Computed values

Cu2HgSiSe2S2 [Pmn21, No. 31], randomly substituted solid solution | HSE | computed VBM–CBM gap 1.31 eV
Ca4Si2O7F2 [P21/c], Al on Si's site, site 4e at 0.23 0.19 0.63 | r2SCAN with HSE06 band edges | (0/-1) CTL above the VBM 1.34 eV | (0/-1) CTL below the CBM 5.11 eV
Ga2SbP [I-42d], (110) surface, ending in Ga over SbP, from the bulk band edges | HSE | VBM depth below vacuum 5.15 eV
olivine-type NaYGeO4, (101) surface plane, a half-occupied layer of Na termination above 3 O | r²SCAN | E_surf 1.06 J/m2
zinc blende aluminium arsenide [F-43m, No. 216], (H_i–C_As) defect complex | HSE (remark: shallow levels aren't counted) | most positive stable net charge 0 e | min. stable charge state -2 e
GeV4Se8 [I-4m2, No. 119] | r²SCAN | V/N 21.6 Å3/atom
farringtonite Mg3(PO4)2 [P21/c], (011) surface, ending in O over Mg, O, P and O | r²SCAN | O surface-atom displacement along the outward normal, referenced to the slab center -0.11 angstrom
Ni7B3 [P63mc], (0001) surface, ending in 3 Ni (out of 4 Ni) over 3 Ni | r²SCAN | vacuum work function 4.44 eV
Sc2InSe [P63/mmc, No. 194], (0001) surface plane, a half-occupied layer of Se termination above Sc | r²SCAN | direction-averaged surface stress (tensile positive) 0.9 N/m
Na4FeO4 (sodium ferrate(IV)) [P-1, No. 2], (001) surface plane, Na termination above O | r2SCAN+U | site-projected magnetic moment of the outermost Fe atoms 3.04 μB
zinc blende gallium(III) phosphide, interstitial ruthenium (Ru_i) diffusion, charge state 0, unpaired electrons: 2 | HSE | E_mig for diffusion in three dimensions 0.91 eV
Zn2Si2SbAs3 [C2, No. 5], point defect V_Si | r2SCAN with HSE06 band edges (remark: further charges may be stable) | zero-phonon line for hole capture in charge state -2 0.83 eV | reorganization energy for hole capture by the q = -2 defect 0.17 eV | average vibrational quantum for hole capture by a center of charge -2 18 meV | Huang–Rhys factor S (lower bound, hole capture, q = -2) 9.6 | classical barrier ΔE_b for non-radiative hole capture in the -2 charge state 0.65 eV | PL peak position for radiative hole capture by the -2 charge state 0.66 eV
V2O5 (vanadia) [C2/m, No. 12], point defect Ni_V, Δμ from equilibrium with the host's decomposition products | r2SCAN+rVV10 with HSE06 band edges (remark: further charges may be stable) | formation energy at the VBM for charge state +3 -0.67 eV | formation energy at the VBM for charge state +2 -0.17 eV | formation energy at the VBM for charge state +1 1.83 eV | formation energy at the VBM for charge state 0 3.94 eV | formation energy at the VBM for charge state -1 5.74 eV | formation energy at the VBM for charge state -2 8.48 eV
α-terbium sesquisulfide, point defect Cl_S, Wyckoff position 4c at (0.27, 0.25, 0.2), growth conditions giving the defect its lowest formation energy | r2SCAN with HSE06 band edges (remark: Its formation energy is below zero at every Fermi level, so either the crystal takes up this defect in bulk, or a competing phase that would limit it isn't listed) | formation energy at the VBM for charge state +1 -1.79 eV | formation energy at the VBM for charge state 0 -0.49 eV
Ba8SrMg2 [C2/m, No. 12], (51-1) surface plane, Ba termination above Ba2Mg | r²SCAN | direction-averaged surface stress (tensile positive) 0.1 N/m
cubic rhenium(VI) oxide, (110) surface plane, a half-occupied layer of O termination above ReO | r²SCAN | vacuum work function 6.42 eV; vs measured: ReO3 (Pm-3m): work function 6.75 eV (polycrystalline thin film)
brannerite-type MgV2O6 [C2/m], Dy on Mg's site | r2SCAN with HSE06 band edges (remark: further charges may be stable; 4f levels left out) | (+1/0) CTL above the VBM 3.12 eV | (+1/0) CTL below the CBM 1.04 eV
In2MoO6 [P42/mnm], Mo on In's site | r2SCAN with HSE06 band edges (remark: further charges may be stable; Its formation energy is below zero at every Fermi level, so either the crystal takes up this defect in bulk, or a competing phase that would limit it isn't listed) | unpaired electron number in the q = +3 state 0.00 | unpaired electron number in the q = +2 state 1
Sr3P4 [Fdd2, No. 43], point defect Si_P, Wyckoff site 16b, x = 0.08, y = 0.5, z = 1.0, growth conditions minimizing the defect formation energy | r2SCAN+rVV10 with HSE06 band edges | ΔH_f (E_F = E_VBM + E_g/2) 1.63 eV
BaCaMgF6 [P-31c], (10-11) surface, ending in F over BaF (out of BaF2) and Mg, from the bulk band edges | r²SCAN | VBM depth below vacuum 8.31 eV
Ca2(Se2O5)(SeO3) [P-1], F on O's site, site 2i at 0.25 0.07 0.96 | r2SCAN with HSE06 band edges | (+1/0) CTL above the VBM 2.57 eV | (+1/0) CTL below the CBM 2.35 eV | (0/-1) CTL above the VBM 2.83 eV | (0/-1) CTL below the CBM 2.09 eV
ordered Sn0.5Ge0.5S [P21/m, No. 11] | r2SCAN+rVV10 | layer thickness z_max − z_min from atomic coordinates 2.78 angstrom | bulk interlayer spacing 5.46 angstrom | distance of closest approach between atoms of different layers 3.26 angstrom
AgZn2GaSe4 [I-42m, No. 121], point defect N_Se | r2SCAN with HSE06 band edges (remark: further charges may be stable) | unpaired electron number in the q = 0 state 1 | unpaired electron number in the q = -1 state 0.00
Ta2O3(TeO3)2 [P21/c], Ta on Te's site, site 4e at 0.46 0.06 0.83 | r2SCAN with HSE06 band edges | unpaired electron number in the q = +1 state 0.00 | unpaired electron number in the q = 0 state 1 | unpaired electron number in the q = -1 state 0.00 | unpaired electron number in the q = -2 state 1 | unpaired electron number in the q = -3 state 0.00
gasparite-(La) (lanthanum orthoarsenate), (001) surface plane, O termination above 2 O | r²SCAN | filled surface-state position with respect to the VB maximum 0.35 eV | direction-averaged surface stress (tensile positive) 1.8 N/m
KPt2S3 [R-3m], P on S's site | r2SCAN with HSE06 band edges | zero-phonon line for hole capture in charge state -1 1.27 eV | reorganization energy for hole capture by the q = -1 defect 0.35 eV | average vibrational quantum for hole capture by a center of charge -1 30 meV | Huang–Rhys factor S (lower bound, hole capture, q = -1) 11.6 | classical barrier ΔE_b for non-radiative hole capture in the -1 charge state 0.62 eV | PL peak position for radiative hole capture by the -1 charge state 0.93 eV
ScNiC2 [P4/nmm, No. 129], (111) surface plane, C termination above ScC | r²SCAN | C surface-atom displacement along the outward normal, referenced to the slab center -0.19 angstrom
Ag2MgSiS4 [I-4], S vacancy | HSE | (+2/0) CTL above the VBM 0.84 eV | (+2/0) CTL below the CBM 2.09 eV | (0/-1) CTL above the VBM 2.64 eV | (0/-1) CTL below the CBM 0.29 eV
chalcopyrite ZnGeP2 [I-42d], P on Zn's site | r2SCAN with HSE06 band edges | unpaired electron number in the q = +3 state 0.00 | unpaired electron number in the q = +2 state 1 | unpaired electron number in the q = +1 state 0.00 | unpaired electron number in the q = 0 state 1 | unpaired electron number in the q = -1 state 0.00
Sr2MgWO6 [I4/m], F on O's site, site 8h at 0.22 0.29 0 | r2SCAN with HSE06 band edges (remark: further charges may be stable) | photoluminescence linewidth at room temperature for recombination of a valence-band hole with the defect in charge state 0 0.69 eV
Ca0.75Ba0.25WO4 [I41/a, No. 88], randomly substituted solid solution | r²SCAN | V/N 13.9 Å3/atom
BiTa7O19 [P-6c2, No. 188], point defect Ni_Ta, Wyckoff position 2c at (1/3, 2/3, 0) | r2SCAN with HSE06 band edges (remark: further charges may be stable) | emission linewidth at room temperature for electron capture by the -2 charge state 0.65 eV